Task: estimate the r²SCAN result for Ba3SrBi2O9 [P-3m1, trigonal].
Answer: electron mass m* in the basal (ab) plane 0.25 m_0 and electron effective mass along c 0.33 m_0

Task: estimate the r²SCAN result for K2Hg7 [P-3m1, trigonal].
Answer: spectral reflectance R(λ) at 450 nm 48 %, spectral reflectance R(λ) at 550 nm 43 %, spectral reflectance R(λ) at 633 nm 40 % and spectral reflectance R(λ) at 650 nm 39 %

Task: estimate the r²SCAN result for La3AuGe3 [Imm2, orthorhombic].
Answer: density of states at the Fermi level with spin-orbit coupling 0.42 per eV per atom

Q: What does r²SCAN give for Y3Ga11 [Immm, orthorhombic]?
A: The enthalpy of formation is -0.46 eV atom⁻¹.